Q: What does r²SCAN+rVV10 give for a Ge<sub>i</sub>[0] center in Y<sub>4</sub>FeGe<sub>8</sub> [Pmm2] (supercell of 26 atoms)?
A: The average DOS within approximately ±0.4 eV of the Fermi level is 0.394 states/eV per atom, the electron spin polarization in an energy window around E<sub>F</sub> is -18.85 %, the net μ<sub>spin</sub> per cell is 3.739 μ_B and the max. atomic spin moment m<sub>s</sub> is 1.821 μ_B.

Task: estimate the r²SCAN+D4 result for MgZn3SSe3 [Cm].
Answer: mean atomic volume 23 Å3/atom

Q: What does TASK give for the (11-20) face of RbAlSbH [R3m] (film thickness 8.7 Å)?
A: The calculated band-gap energy is 2.0 eV.

Q: What does OFR2 give for Cd substituting for In in InGaSb2 [C222] (1 in 8)?
A: The average DOS within approximately ±0.4 eV of the Fermi level is 0.387 states/eV per atom.

Task: estimate the r²SCAN+D3(BJ) result for an O<sub>B</sub> center (6-fold site) in ZrIr<sub>3</sub>B<sub>4</sub> [P6<sub>3</sub>/m] (1 of 16 replaced).
Answer: substitution energy 0.5 eV

Task: estimate the r2SCAN result for an Al<sub>Zn</sub> center in RhPt<sub>2</sub>Zn<sub>4</sub> [I4/mmm] (x_Al = 25%).
Answer: average DOS within approximately ±0.4 eV of the Fermi level 0.245 states/eV per atom

Task: estimate the PBEsol result for the (100) face of PdCuIn<sub>4</sub> [I422] (film thickness 9.9 Å) (remark: doubtful).
Answer: average DOS within approximately ±0.2 eV of the Fermi level 0.423 states/eV per atom

Q: What does HSE12s give for the (100) face of B19 TiPd [Pmma] (film thickness 13.6 Å)?
A: The calculated band-gap energy is 0.0 eV.

Q: What does WC give for HgGaAlS<sub>3</sub>Se [P1]?
A: The calculated band-gap energy is 1.7 eV.

Task: estimate the r²SCAN+rVV10 result for a Co<sub>Pd</sub> center (site 1 of 2) in TiAl3-type Pd<sub>3</sub>In (1 of 24 replaced) (remark: doubtful: the cell isn't fully relaxed).
Answer: substitution energy 0.7 eV

Task: estimate the HISS result for LaIr<sub>6</sub>Sn<sub>4</sub> [P-6m2].
Answer: average DOS within approximately ±0.4 eV of the Fermi level 0.293 states/eV per atom

Task: estimate the HSE06 result for the (10-10) surface of TiPd7Cu4 [P-3m1] (3.7 Å film).
Answer: average DOS within approximately ±0.2 eV of the Fermi level 0.522 states/eV per atom

Task: estimate the PBEsol result for the (100) face of FrNa<sub>2</sub>P [Pmmn] (film thickness 9.9 Å).
Answer: E<sub>vac</sub> − E<sub>CBM</sub> 2.6 eV

Q: What does PBEsol+DMFT give for Ti<sub>3</sub>InAl<sub>4</sub>N<sub>8</sub> [P3m1]?
A: The highest long-lived on-site d-electron moment in the paramagnetic (PM) phase is 0.293 μ_B, the largest instantaneous d-shell magnetic moment is 1.406 μ_B and the quasiparticle mass enhancement is 1.320.

Q: What does HSE03 give for the (11-20) face of GaAl<sub>2</sub>BP<sub>4</sub> [P3m1] (film thickness 9.2 Å)?
A: The E<sub>vac</sub> − E<sub>CBM</sub> is 3.8 eV.

Q: What does HSE06 give for Ag<sub>2</sub>Zn<sub>2</sub>InGa [Pm]?
A: The mean atomic volume is 18 Å3/atom.